Simulation summary

compound  symmetry  case  functional  remark  result
Cd3Zn2S2Te3  Imm2  (100) surface, 8.6 Å film  LDA  -  electron affinity χ 4.22 eV
Hf₃S₄Te₂  P3̄m1  neutral Te vacancy defect (VTe), 36-atom cell  TASK  -  electronic density of states near the Fermi level (within about 0.4 eV) 0.165 states/eV per atom
Zr₃Te₂Se  Cmcm  -  r²SCAN  -  theoretical band gap 0.00 eV
Y5Mo2S12  C2/m  -  PBEsol+DMFT  -  maximum long-time d-shell magnetic moment in the paramagnetic phase 0.388 Bohr magnetons; instantaneous d-shell moment (maximum over sites) 1.755 Bohr magnetons; effective mass enhancement 1.239
Ta₂CrFe₃  R3̄m  -  HSE  -  electronic density of states near the Fermi level (within about 0.4 eV) 0.332 states/eV per atom; spin polarization around the Fermi energy 37.24 %; maximum atom-resolved spin moment 2.848 Bohr magnetons
CdSbO3  R3  neutral Cd vacancy (site 2 of 2), 30-atom cell  GGA-PBEsol  doubtful  total spin magnetic moment of the cell 0.250 Bohr magnetons; maximum atom-resolved spin moment 0.036 Bohr magnetons
Bi₂Si₃O₉  P6₃/m  Hg-on-Bi substitution (HgBi), 1 in 4  HSE  -  theoretical widest band gap in the vicinity of the Fermi level 3.040 eV; theoretical energy gap between occupied and unoccupied states 0.212 eV; total spin magnetic moment of the cell 1 Bohr magnetons; maximum atom-resolved spin moment 0.163 Bohr magnetons
KAcSeTe  R3m  -  HSE12  -  theoretical direct gap E_g,dir 3.434 eV
La2Ni2Sn  P4/mbm  -  PET-OMat-S (machine-learned potential)  -  E_f -0.54 eV per atom
(100) LaCuIn₃ surface  I4mm  6.8 Å film  GAM  -  theoretical band gap 0.00 eV
Sr₃Ca₅LuAs₆  P31m  middle pair  GGA-PBEsol  -  pair interaction energy (negative = attractive) 0.120 eV
beta-NaFeO2-type MgSiN₂  -  Na-on-Mg substitution (NaMg), 1 in 8  r²SCAN  -  total spin magnetic moment of the cell 1 Bohr magnetons; maximum atom-resolved spin moment 0.279 Bohr magnetons
Zr5Ga2Sb  Fmmm  Sn substituting for Sb, 1 in 4  r²SCAN+SOC  -  electronic density of states near the Fermi level (within about 0.4 eV) 1.071 states/eV per atom
TiMoSeTe₃  C2/m  2D sheet, 2 layers  TM  -  theoretical band gap 0.00 eV
Sn₂AsTe  R3̄m  Se-on-Te substitution (SeTe), 1 in 7  GGA-PBEsol  -  electronic density of states near the Fermi level (within about 0.4 eV) 0.457 states/eV per atom
(112̄0) WMo₂Ru₃ surface  P6̄m2  5.5 Å film  GAM  doubtful: it includes the strain energy of another functional's geometry  specific surface energy 3.22 J/m^2
NaLi₂Au₃C₆  R32  -  HSE  -  theoretical band gap 2.19 eV
Mo₄SSe₅Te₂  P3m1  -  HSEsol  -  theoretical widest band gap in the vicinity of the Fermi level 0.828 eV; theoretical energy gap between occupied and unoccupied states 0.828 eV
(101̄1) CuAl₄ surface  R3̄m  7.3 Å film  r²SCAN  -  specific surface energy 1.00 J/m^2
LaAgOSe  P4/nmm  (100) surface, 6.1 Å film  r²SCAN+D4  -  electron affinity χ 2.65 eV
NbNO  C2/m  -  MACE-MPA-0 (machine-learned potential)  -  E_f -1.73 eV per atom
In4P3Sb  -  (11-20) film, about 11 Å thick ({110} on the underlying cubic axes), with As for the outermost Sb  GGA-PBEsol  -  mean nearest-neighbor separation 2.563 Å; thickness between the outermost atoms 9.379 Å; nearest-neighbor distance between a substituted site and the rest of the film 2.603 Å
ordered Hf₀.₂Ti₀.₈C  C2/m  neutral Ti vacancy defect (VTi) (site 1 of 2), 30-atom cell  r²SCAN+SOC  -  electronic density of states near the Fermi level (within about 0.4 eV) 0.260 states/eV per atom
AgCdAlTe₃  Cm  Na-on-Cd substitution (NaCd), 1 in 6  r²SCAN  -  unit cell dimension a 15.00 Å; unit cell dimension b 4.377 Å; lattice parameter c 6.567 Å; average distance from the dopant site to its 4 nearest neighbors 2.947 Å; relative variation of the volume per atom 0.308 %
(110) CoNiCu surface  P4mm  5.2 Å film  HSE  -  electronic density of states near the Fermi level (within about 0.2 eV) 0.207 states/eV per atom; spin polarization around the Fermi energy 13.35 %; maximum atom-resolved spin moment 2.180 Bohr magnetons
Ga7AlP4As4  R3m  Cd substituting for Ga (site 2 of 7), 14.3% Cd  HSE  doubtful: the moment doesn't fit the electron count, so bands are partly filled on this k-mesh  theoretical widest band gap in the vicinity of the Fermi level 0.372 eV; theoretical energy gap between occupied and unoccupied states 0.000 eV; total spin magnetic moment of the cell 0.555 Bohr magnetons; maximum atom-resolved spin moment 0.276 Bohr magnetons
(010) EuIrSn₂ surface  Cmcm  5.5 Å film  HISS  doubtful: it includes the strain energy of another functional's geometry  specific surface energy 0.77 J/m^2
BeHg₃S₄  P4̄3m  -  r²SCAN  -  hole eff. mass (directional harmonic avg.) 0.885 m_0; Voigt–Reuss–Hill shear modulus 22.56 GPa; modulus of elasticity (Hill average) 60.83 GPa; elastic stiffness coefficient c11 85.31 GPa; elastic stiffness coefficient c12 57.51 GPa; elastic stiffness coefficient c44 31.22 GPa
La₃BiSe₂  P3̄m1  -  SevenNet-l3i5 (machine-learned potential)  without LO-TO splitting  ω_max(Γ) 164 cm-1
ullmannite-type IrSbSe  P213  -  HSE  doubtful: two programs disagree under PBEsol  optical constant k at λ = 589 nm 0.053
SrMg2PtSi  I4mm  Ag substituting for Pt, 1 in 5  r²SCAN  -  substitutional energy 1.64 eV
Fe₃Ge  Pm3̄m  Sc-on-Fe substitution (ScFe), 1 in 24  r²SCAN+rVV10  doubtful: it includes the strain energy of another functional's geometry  substitutional energy -0.25 eV